With DFT (r2SCAN), we obtain for Cr3Ni3Pd (Imm2) (no spin) an atomic volume of 11 Å³ per atom.
With DFT (r2SCAN), we obtain for hexagonal Ga₂Ge₇ (P6₃/mmc, No. 194) an atomic volume of 23 Å³ per atom.
Calculations on ZrTiGe2N5 (P3m1) with DFT (r2SCAN) yield an atomic volume of 12 Å³ per atom.
With DFT (r2SCAN), we obtain for Mo4Si (P213) an atomic volume of 15 Å³ per atom.